Compound, System, Functional, Remark, "Removal energy (at the easiest site found, with any ligands taken from the surface) [eV]"
"F-terminated rutile SnO2(110) (terminal fluorine 4.7 nm⁻², bridging fluorine 4.7 nm⁻²) with HF then adsorbed at a coverage of 0.8 nm⁻²", "removal of one surface atom as SnF4(g), surface area of 1.29 nm² per cell", r2SCAN+rVV10, not checked against measurements; an upper bound; sensitive to the slab's thickness, 5.95
initially clean Ru(10-10) after adsorption of 4.4 O atoms per nm², "removal of one surface atom as Ru(g), surface area of 0.92 nm² per cell", rev-vdW-DF2//r2SCAN+rVV10, not checked against measurements; an upper bound; r2SCAN+rVV10's magnetism here may be an artefact, 8.12
H-terminated Ge(111) (one H per top Ge atom) with 7.2 H per nm² replaced by I, "removal of one surface atom as GeI(g), surface area of 1.25 nm² per cell", RPBE//r2SCAN+rVV10, not checked against measurements; an upper bound, 1.88
initially clean Cu(110) after adsorption of 8.4 O atoms per nm², "removal of one surface atom as Cu(g), surface area of 0.72 nm² per cell", r2SCAN+rVV10, "not checked against measurements; a rebuilt layer, which a real surface needn't reach; an upper bound", 4.11
"initially bare monoclinic ZrO2(-111), after adsorbing 3.0 HF per nm²", "removal of one surface atom as H2O(g), 1.33 nm² cell", RPBE//r2SCAN+rVV10, "not checked against measurements; a rebuilt layer, which a real surface needn't reach; an upper bound", 0.75
"Cl-adsorbed GaAs(110) (θ = 3.0 Cl/nm², initially adsorbate-free surface)", "removal of one surface atom as GaCl(g), surface area of 1.35 nm² per cell", HSE06//r2SCAN+rVV10, "not checked against measurements; a rebuilt layer, which a real surface needn't reach; an upper bound", 2.59
"HBr-treated amorphous HfO2 (bare before treatment, 5.0 HBr/nm² adsorbed)", "removal of one surface atom as H2O(g), surface area of 1.20 nm² per cell", rev-vdW-DF2//r2SCAN+rVV10, "not checked against measurements; a rebuilt layer, which a real surface needn't reach; an upper bound; one patch of a glass that a learned potential made", 1.05
"initially bare AlN(10-10), after adsorbing 13.0 Cl per nm²", "removal of one surface atom as AlCl3(g), 0.93 nm² cell", rev-vdW-DF2//r2SCAN+rVV10, "not checked against measurements; a rebuilt layer, which a real surface needn't reach; an upper bound", 0.95